Simulation summary

According to r2SCAN, ZrTaRu$_2$Si$_2$ in No. 6 has a resistivity × MFP, worst axis of 52.7 ×10⁻¹⁶ Ω m². According to r2SCAN+rVV10, La$_8$Sb$_5$Te in No. 82 has a resistivity × MFP, worst axis of 30.9 ×10⁻¹⁶ Ω m² and a degree of transport spin polarisation of -12 %. According to r2SCAN, Ba$_3$Zn$_8$Ga$_3$ in No. 12 has a resistivity × MFP, worst axis of 40.3 ×10⁻¹⁶ Ω m². At the r2SCAN level, MgIn$_3$Ga$_3$ in No. 148 shows a resistivity × MFP, worst axis of 12.6 ×10⁻¹⁶ Ω m².